Computed values

Within G₀W₀@r2SCAN (with r2SCAN's spin-orbit coupling added), Bi2WO6 [Pca2_1, no. 29] is found to have a smallest direct bandgap in single-shot GW (G₀W₀) with spin–orbit effects of 3.58 eV and a computed energy difference between the lowest direct and fundamental quasiparticle gaps (G₀W₀ including spin–orbit coupling) of 0.00 eV.

Within r2SCAN+U+rVV10, the GaVO4(011) surface [Cmcm, no. 63] is found to have a surface energy per unit area of 0.79 J/m^2.

CaMnO3 [Pnma] was studied in r2SCANh, where its net magnetic moment μ equals 0.00 μ_B/atom.

Hf2N2S [P-3m1, no. 164] was studied in G0W0 with the Wannier-Mott model (from r2SCAN) (remark: estimated for the indirect exciton, with the direct one at 2.97 eV, and with the binding by the Wannier-Mott model), where its computed optical band gap (G0W0-BSE) equals 1.83 eV.

Within a learned potential, on slabs that it relaxed and DFT didn't, Ta2Ga [I4/mcm] is found to have a mean surface energy γ of the equilibrium morphology (slabs relaxed by ML force field, not by DFT) of 2.81 J/m^2, a relative area of the predominant {hkl} family on the equilibrium crystal shape (ECS), from MLIP-optimized slabs without DFT reoptimization of 29 %, a flatness of the Wulff construction from slabs optimized with a machine-learned interatomic potential and not with DFT of 1.07, an equilibrium crystal shape (ECS) elongation from MLFF-relaxed slabs without DFT relaxation of 1 and an equilibrium morphology sphericity (slabs optimised by ML potential, not by DFT) of 0.98.

Within r2SCAN, ThAu2 [P6/mmm, no. 191] is found to have a theoretical density of 15.23 g/cm³, a signed distance to the hull of all other phases (positive above) of -62 meV/atom, a cohesive energy (E_coh) of 5.04 eV atom⁻¹ and a DOS at EF of 0.53 per eV per atom.

the ScFe6Ge6(0001) surface [P6/mmm, no. 191] was studied in r2SCAN, where its workfunction equals 5.12 eV.

the Hf2ZrO(110) surface [Cc, no. 9] was studied in r2SCAN, where its surface energy per unit area equals 2.09 J/m^2.